Simulation summary

With r2SCAN, we obtain for Sr2Ag3Al (Cm, No. 8) a computed band gap of 0.00 eV.
With r2SCAN, we obtain for Hf3C2O (C2/m, No. 12) a volume of 12.3 Å³ per atom.
Calculations on Tb2IrZn (P2_1/m, No. 11) with r2SCAN yield a resistivity at 300 K of 46.7 μΩ cm.
With r2SCAN, we obtain for BaSi4O9 (P321, No. 150) a shear modulus of 74 GPa and a Young's modulus of 186 GPa.
Calculations on Dy4SnTe3 (I4/mmm) with r²SCAN+rVV10 yield a shear modulus of 38 GPa and a Young's modulus of 97 GPa.
With r2SCAN, we obtain for FeZrSbO6 (P312) a net moment of 0.00 μB per atom.
Calculations on Ca2PF (Pnma) (temperature: 300, grain: 20) with Boltzmann equation in PET-MAD, on a structure that the potential relaxed and DFT didn't yield a mean lattice thermal conductivity in grains of 20 nm at 300 K by the Boltzmann equation in a learned potential of 2.31 W/(m K).
With r2SCAN, we obtain for L12 TaRh3 (Pm-3m) a shear modulus of 166 GPa and a Young's modulus of 417 GPa.
Calculations on KSrN4 (C2/m, No. 12) with r²SCAN+rVV10 yield a largest atomic moment of 0.16 μB, a magnetisation of 0.00 T, a size of the spin polarisation at Fermi level of 0.00 % and a lead of parallel spins over the best other order of -24 meV per magnetic atom.
With HSE06, we obtain for ZnGa10O16 (R3m, No. 160) a computed band gap of 4.04 eV.
With Boltzmann equation in the hybrid HSE06, we obtain for Mg5ZnN4 (Pmmn) a share of the lattice thermal conductivity that is tunnelling between modes at 300 K by the Boltzmann equation in HSE06 of 9.13 %, a ratio of the best direction's lattice thermal conductivity to the worst's at 300 K by the Boltzmann equation in HSE06 of 1.50, a lattice thermal conductivity in its worst direction at 300 K by the Boltzmann equation in HSE06 of 5.35 W/(m K), a mean width of the phonons, as a share of their frequency, at 300 K by the Boltzmann equation in HSE06 of 2.43 %, a mean lattice thermal conductivity at 300 K by the Boltzmann equation in HSE06 of 7.01 W/(m K) and a mean lattice thermal conductivity in HSE06 at 300 K in grains of 20 nm of 3.23 W/(m K).
Calculations on CdAlAsSe (R3m) with DD-r²SCANH with spin-orbit coupling yield a computed band gap of 2.23 eV.
Calculations on the (103) surface of BaLa2O2 (I4/mmm) with r2SCAN yield a work function of 2.61 eV.
With r2SCAN, we obtain for Ca3Cr2Si4O14 (C2/c, No. 15) a density of 3.51 g/cm³, an energy above competing phases of 55 meV/atom and a cohesive energy of 6.14 eV/atom.
With r2SCAN, we obtain for MnFeB3 (1 3 1) (Cmcm, No. 63) a work function of 4.88 eV.
Calculations on AcSiSe3 (P2_1/c, No. 14) with r2SCAN yield a lattice thermal conductivity in its best direction at 300 K by the Boltzmann equation in r2SCAN of 1.47 W/(m K).
Calculations on Cd2ZnS3 (Imm2, No. 44) with r²SCAN, of the electrons alone, at long wavelengths yield a birefringence of 0.015 and a refractive index of 2.346.
Calculations on FeNb3Se6 (P6_322, No. 182) with r2SCAN yield a volume of 20.4 Å³ per atom.
With r2SCAN, we obtain for ScIn3S6 (I4_1/amd, No. 141) (temperature: 300) a share of the heat-carrying phonons' scattering that is by four-phonon collisions at 300 K by the Boltzmann equation in r2SCAN of 7.0 % and a free path beyond which half of the heat is carried at 300 K by the Boltzmann equation in r2SCAN of 71.2 nm.
With r2SCAN, we obtain for Cr3Si-type Ti3Pt a spin polarisation of the current, negative for the minority spin of 14 %, a lowest plasma frequency of any direction of 3.15 eV, a highest plasma frequency of any direction of 3.15 eV, a resistivity times mean free path of 15.3 10⁻¹⁶ Ω m², a resistivity times mean free path, along the best axis of 15.3 10⁻¹⁶ Ω m² and a resistivity times mean free path, along the worst axis of 15.3 10⁻¹⁶ Ω m².
Calculations on Mg2CdO3 (P-3m1, No. 164) with r²SCAN+rVV10 yield a shear modulus of 93 GPa and a Young's modulus of 233 GPa.
Calculations on the (110) surface of Sr4Cu2O7 (Cmmm) with r²SCAN+rVV10 (remark: may be polar) yield a surface energy of 1.30 J/m².
With r²SCAN, with independent particles, we obtain for Mg2PtGa (P6_3/mmc, No. 194) a film's extinction coefficient k at 193 nm of 1.56, a film's refractive index n at 193 nm of 1.18 and a thickness for an optical density of 3 at 193 nm of 71 nm.
With r2SCAN, we obtain for K2C2O4 (Pbam, No. 55) an electronic permittivity by r2SCAN of 2.36.